oxygen vacancy near the interface of silicon (001) with Si₄O₅N₂, 4.8 Å into the amorphous Si4O5N2 from interface 2, at a site bonded to 2 Si; HSE06 (remark: one site in one model); total spin magnetisation in charge state +1: 1 μ_B; d_min(Si–Si) across the vacancy, q = +1: 4.37 Å; maximum Hirshfeld spin moment on a single atom (Si), charge state +1: 0.61 μ_B
Cl-on-Se substitutional defect in suspended monolayer 2H-WSe₂ subjected to 2% equibiaxial tension; HSE06 (remark: depends on the cell's size; a lower bound, as the guest's own compounds aren't counted; not checked against measurements); defect formation energy in the neutral charge state, W-rich limit, Cl₂ gas as the Cl reservoir: 0.51 eV; defect formation energy in the neutral charge state, Se-rich limit, Cl₂ gas as the Cl reservoir: 1.46 eV
reaction CO* → C* + O* on Al-terminated θ-CuAl2(001); r2SCAN+rVV10//rev-vdW-DF2 (remark: not checked against measurements); energy change of the surface reaction, each species adsorbed on its own: -2.29 eV
bare TiN(100) slab, reaction AlMe3 → AlMe2* + Me* (AlMe3 = trimethylaluminium), 1.16 nm² cell; optB88-vdW//r2SCAN+rVV10 (remark: not checked against measurements); adsorbed-product state energy with respect to the isolated reactants: -0.78 eV
the reaction CH2N* → HCN* + H* on Si-terminated MnP-type RhSi(011) (axes b < a < c); RPBE//rev-vdW-DF2; activation barrier relative to the adsorbed reactant: 1.13 eV
gas-phase reaction SnH3(OiPr) → SnH3(OH) + propene; transition-state theory on ωB97M-V//PBE0-D3(BJ) (remark: not checked against measurements); log10 k∞ (s⁻¹) at 200 °C: -14.4; log10 k∞ (s⁻¹) at 300 °C: -9.4; log10 k∞ (s⁻¹) at 400 °C: -6.0
aqueous cleavage of the Si-Si bond of Si(OH)-Si under the dimer of a nine-atom cage cut from Si(100) and capped with H (a cluster model of silicon) by HF, 3 further explicit waters, etchant at 1 mol/L, associative path; PBE0-D3(BJ)/SMD//B3LYP-D4 (remark: this method missed its lab check); complexation free energy at 25 °C (reactant complex minus separated reactants): 13.0 kJ mol⁻¹; free energy of intermediate 1 (adduct) at 25 °C with respect to the separated reactants: 55.5 kJ mol⁻¹; Gibbs free energy ΔG at 25 °C of the second transition state, in which the Si–Si bond breaks, referenced to infinitely separated reactants: 78.4 kJ mol⁻¹; relative Gibbs energy ΔG of INT2 (bond cleaved, incoming group bound to the central atom, 25 °C, separated reactants as zero): 68.1 kJ mol⁻¹; G_rel of the 3rd TS (2 H transfers, T = 25 °C, separated reactants as reference): 66.2 kJ mol⁻¹; G(product complex) − G(separated reactants) at 25 °C: -60.3 kJ mol⁻¹
gas-phase reaction B(iPr)Cl2 → BHCl2 + propene; CCSD(T)//PBE0-D3(BJ) (remark: the same calculation in ωB97M-V missed its lab check); ΔH^‡(298 K), single step: 176.4 kJ mol⁻¹
amorphous ternary oxide containing indium and zinc in a mole ratio of 1 to 3, Zn atom (bonded to 4 O; 2.49 Å from the defect) at interstitial H (charge -1; as a hydroxyl; nearest metals Zn at 2.3 Å, Zn at 2.3 Å, Zn at 2.4 Å, Zn at 2.5 Å and Zn at 2.7 Å); r2SCAN (remark: not checked against measurements; a learned potential made the glass; it may ionize in a larger cell; metals trap two of the electrons, and in HSE06 such forms are almost never as stable as charge +1; includes a lasting rearrangement of the glass; without the cell's charged background, about 0.2 eV higher per unit of positive charge; with the core hole its sign may differ); initial-state Zn 1s binding energy relative to the average for zinc in the defect-free film: -0.42 eV; initial-state Zn 1s core-level shift (CLS) from the same atom's binding energy in the pristine structure: -0.17 eV
amorphous indium gallium zinc oxide with an atomic ratio of In:Ga:Zn = 1:1:4, O atom (bonded to 1 In, 1 Ga and 1 Zn at 1.80 to 2.10 Å), defect-free, quenched sample 3; HSE06 on r2SCAN geometries (remark: such values missed their lab check; a learned potential made the glass); ¹⁷O C_Q: 5.33 MHz
gas-phase dissociative ionization e⁻ + Hf(OEt)2 → Hf(OEt)⁺ + OEt + 2 e⁻; ωB97M-V//ωB97X-D3(BJ) (remark: not checked against measurements; a structure keeps a stray imaginary mode); 0 K thermochemical threshold energy: 11.12 eV
Al (aluminium) (Fm-3m), Ga on Al's site at the top of the slip by 1/6[11-2] on (111); r2SCAN (remark: not checked against measurements); segregation energy at the site closest to the fault plane (negative = bound): -0.057 eV; change in fault energy per 1% of sites, estimated for a dilute random solid solution: -2.9 mJ/m²
non-crystalline SiO₂ with 4.1 surface OH groups per square nanometer, reaction Mo(cht)(CO)3 → Mo(cht)(CO)2* + CO (Mo(cht)(CO)3 = tricarbonyl(cycloheptatriene)molybdenum) at a full inhibitor layer of butylphosphonic acid (bound by BuPO3H2 + OH* → PC4H10O3* + H2O; 3.4 per nm²), less one molecule per cell,, 1.45 nm² cell, gas at 10 Pa; transition-state theory on ωB97M-V//r2SCAN+rVV10 (remark: not checked against measurements; a spectator ligand has slipped on or left its metal; from a constrained structure, not a true saddle; one patch of a glass that a learned potential made; the slab has a lower form; with estimated vibrations); log10 of the forward rate constant from the adsorbed state (s⁻¹) at 250 °C: -6.0
the reaction Ru(C6H6)(chd)* → Ru(C6H6)* + chd* on Ru/Si-terminated CsCl-type RuSi(110), chd: 1,3-cyclohexadiene; optB88-vdW//rev-vdW-DF2 (remark: the same calculation in rev-vdW-DF2 missed its lab check; only an estimate, as no saddle converged); activation barrier relative to the adsorbed reactant: 2.91 eV; transition-state energy referenced to the vapor-phase reactant: 2.00 eV
amorphous indium gallium zinc oxide with an atomic ratio of In:Ga:Zn = 5:1:6, Ga atom (bonded to 4 O; 3.65 Å from the defect) at an O vacancy (charge +2; the missing O was bonded to 2 In and 1 Zn; nearest metals Zn at 2.1 Å, In at 2.4 Å, In at 2.4 Å, Zn at 3.0 Å and In at 3.3 Å); HSE06 on r2SCAN geometries (remark: such values missed their lab check; a learned potential made the glass; includes a lasting rearrangement of the glass); ⁷¹Ga NMR quadrupolar coupling parameter C_Q: -18.9 MHz
gas-phase reaction TiCl2(NH2)2 → TiCl2(NH2) + NH2; a collision-limit estimate on PBE0-D3(BJ) (remark: not checked against measurements); log10 of an upper bound on the high-pressure rate constant in s⁻¹ at 200 °C: -17.7; log10 of an upper bound on the high-pressure rate constant in s⁻¹ at 300 °C: -11.5; log10 of an upper bound on the high-pressure rate constant in s⁻¹ at 400 °C: -7.2
H₃PO₄-assisted hydrolysis of the Si–O bond in the SiO₂ cluster model SiF₃-OSi(OH)₂F in aqueous solution, 3 further explicit waters, etchant at 1 mol/L, an alternative to the lowest path found, associative path; ωB97M-V/C-PCM//B3LYP-D4 (remark: this method missed its lab check; rough, as a constrained structure stands in for a saddle); maximum Gibbs energy rise from the reactants or any minimum to a later transition state at 25 °C: 51.6 kJ mol⁻¹
pair of neutral C and Fe atoms in vacuum, lowest electronic state found, the interaction energy over the bare nuclei's repulsion; scalar-relativistic r2SCAN (remark: not checked against measurements); screening function at an interatomic distance of 1.4 Å: -0.00234
amorphous In-Ga-Zn oxide (In:Ga:Zn = 1:3:2), O atom (neighbours Ga at 1.88 Å (which has 3 O), Ga at 1.88 Å (4 O), Zn at 1.96 Å (4 O); 2.75 Å from the defect) at an O vacancy (charge +1; the missing O was bonded to 3 In and 1 Ga; nearest metals Ga at 1.8 Å, In at 2.4 Å, In at 2.5 Å, In at 2.6 Å and Zn at 3.0 Å); r2SCAN (remark: not checked against measurements; a learned potential made the glass; this form is never the stable one in HSE06); ¹⁷O a_iso: -71.7 MHz; smallest-magnitude principal value of the ¹⁷O hyperfine tensor: -62.3 MHz; ¹⁷O hyperfine principal value (intermediate in magnitude): -62.7 MHz; ¹⁷O hyperfine coupling A_zz (largest-magnitude principal value): -90.1 MHz
[Co(CH₂N₅)(H₂O)₅]+ in water, octahedral, quartet, ligand bound by 1 ring N; ligand, in any protonation state: 5-aminotetrazolate; ωB97M-V/SMD//B3LYP-D4 with no outer waters; ligand ring N–Co Wiberg bond order: 0.23; minimum Co–water Wiberg bond order: 0.15; largest Co–O(water) Wiberg bond index: 0.16
Si₃N₄ layer on the (111) surface of silicon, N atom (bonded to 1 H at 1.02 Å and 2 Si at 1.70 to 1.73 Å; 0.9 Å into the amorphous Si3N4 from the interface) in a stack; HSE06 (remark: one small model of the interface); IAO atomic charge of nitrogen in the electronic ground state: -1.03 e
gas-phase reaction SiMe(NMe2)3 + H2O → SiMe(NMe2)2(OH) + HNMe2; ωB97M-V//PBE0-D3(BJ) (remark: not checked against measurements); reaction enthalpy change, ΔH_rxn (298 K): -42.4 kJ mol⁻¹; reaction Gibbs energy, Δ_rG, at T = 298 K and p = 1 bar: -51 kJ mol⁻¹; reaction Gibbs energy, Δ_rG, at T = 500 K and p = 1 bar: -58 kJ mol⁻¹; reaction Gibbs energy, Δ_rG, at T = 700 K and p = 1 bar: -65 kJ mol⁻¹
SiCl₂⁻/SiCl₂(py) DEA channel (gas phase, intact pyridine as the neutral fragment), py: pyridine; r2SCAN-D4//ωB97X-D3(BJ) (remark: not checked against measurements); 0 K thermochemical threshold energy: -0.27 eV
pristine monoclinic HfO₂(-111) slab after swapping 6.9 O atoms per nm² for 2 Br atoms each, 1.31 nm² cell; HSE06//r2SCAN+rVV10 (remark: a rebuilt layer, which a real surface needn't reach); ΔV_vac relative to the unmodified surface, referenced to the bulk-like potential in the slab interior: 2.13 eV
wurtzite Al₀.₇₅Sc₀.₂₅N with hafnium substituted on 12.5% of cation sites and a compensating cation-vacancy concentration of 4.17% of cation sites, stress-free, one quasi-random Al28Sc12Hf6N48 cell, lowest unconstrained path found for polarization reversal in 48 formula units; r2SCAN+rVV10 (remark: not checked against measurements); ferroelectric switching barrier: 36.9 meV per formula unit
the reaction Mo(CH2CHCH2)(CO)2* → Mo(CH2CHCH2)(CO)* + CO* on Mo(321); rev-vdW-DF2 (remark: the saddle has no imaginary mode on a rigid slab); d(Mo–C) at the transition state for the bond being cleaved: 3.05 Å; net atomic Bader charges summed over the adsorbate in the transition state: -3.12 e; ΔZPE‡ (forward): -0.03 eV
2H-MoS2 (P63/mmc), interstitial H next to interstitial H, 2H polytype, at the measured lattice, charge 0, Ci symmetry, local vibrational mode: the highest of 4, mainly a stretch of H-H; RPBE; wave number within the harmonic approximation: 4032 cm^-1
SiH2(NMe2)2 adsorbed on bare Rh(111), coverage 1.01 per nm², reacted: split into SiC4H12N2 (on Rh) and 2 × H (on Rh), 2 Si-H bonds opened; r2SCAN+rVV10 (remark: this method missed its lab check; other products may be lower); adsorption energy with surface reaction, referenced to the gas-phase molecule (exothermic negative): -4.43 eV
Ni₂Si (dinickel silicide) (Pnma), interstitial C; r2SCAN + defect scattering theory (remark: not checked against measurements); direction-averaged residual resistivity per atomic percent in the dilute limit: 17.8 μΩ cm per at.%; a-axis residual resistivity per atomic percent in the dilute limit: 17.3 μΩ cm per at.%; dρ_0,b/dc (c → 0): 16.5 μΩ cm per at.%; specific residual resistivity along the c axis (dilute limit): 19.7 μΩ cm per at.%
C (carbon) (Fd-3m), interstitial Mg; G₀W₀@r2SCAN + r2SCAN relaxation energies (remark: the carriers may be the host's own; a lower state may be missing; an unsure finite-size correction; the host's gap may be too narrow; not converged with the cell's size; not checked against measurements); E(2+/+) - E_VBM: 2.70 eV
a free-standing (100) film of 6 cation layers cut from monoclinic (P21/c) ZrO2, bare; r2SCAN+rVV10 (remark: not checked against measurements; the k-mesh can miss a band edge); EA (bulk band edge, mean of both faces): 3.64 eV
Al(N(CH₃)₂)F on the Al/Rh-terminated RhAl(110) surface; r2SCAN+rVV10//rev-vdW-DF2 (remark: the same calculation in rev-vdW-DF2 missed its lab check); formation energy E_f with respect to solid aluminum and gaseous CH₄, NH₃, HF and H₂: -1.86 eV